First-principles data

compound; case; theory; remark; maximum spin magnetic moment on a single atom [Bohr magnetons]
KMnF₃; thin film exposing the (100) face, about 9 Å thick; HSE12; not the ground state; 4.461